a shorted capacitor of tetragonal (P4mm) BaTiO3 (001) between SrO-ended SrRuO3(001) electrodes, 17 cation planes thick, ending in TiO2, at -1% biaxial strain, cubic perovskite SrRuO3 strained to fit the film, abrupt single-domain model
functional: LDA on r2SCAN+rVV10 geometries
remark: not checked against measurements; sensitive to spin; a band edge is near the Fermi level in r2SCAN+rVV10, so carriers may spill into the film
out-of-plane electric field in the film (negative if it opposes the polarization): -2.7 MV/cm

a shorted capacitor of tetragonal (P42/nmc) ZrO2 (100) between Mo(110) electrodes, 8 cation planes thick, clamped to the polar phase's lattice, pseudocubic indices, fourfold axis in the plane along the polar phase's long axis, bcc Mo strained to fit the film, abrupt single-domain model
functional: LDA on r2SCAN+rVV10 geometries
remark: not checked against measurements
out-of-plane electric field in the film (magnitude): 0.0 MV/cm